Simulation summary

Within SevenNet-0 (machine-learned potential), TaZr2TiN2 [Amm2] is found to have a formation energy of -1.15 eV/atom.
TiCoAg [I4mm] was studied in LAK (remark: doubtful: it includes the strain energy of another functional's geometry), where its formation energy equals 0.22 eV/atom.